With r²SCAN, we obtain for the Si vacancy (V_Si) in β-Si3N4 (space group No. 176) (-2 charge state, on the 3-fold coordinated N site (N–Si = 1.73 Å)) (remark: such values missed their lab check) an initial-state chemical shift of the N 1s binding energy with respect to the defect-free host, averaged over 2 atoms located 3.2 Å from the center of the defect of -0.91 eV, an initial-state chemical shift of the nitrogen 1s binding energy for one atom 4.6 Å from the centre of the defect, referenced to the perfect lattice of -1.32 eV and an initial-state chemical shift of the nitrogen 1s binding energy for one atom 4.9 Å from the centre of the defect, referenced to the perfect lattice of -1.11 eV.